compound; space group; theory; remark; energy of mixing from RbI and RbCl in the P63/mmc structure [meV/atom]
Rb2ICl; Amm2; PBEsol+D3(BJ); doubtful: it includes the strain energy of another functional's geometry; 21.20
orthorhombic Cl1 I2 Rb3; Cmcm, No. 63; optB88-vdW; doubtful: it includes the strain energy of another functional's geometry; 22.46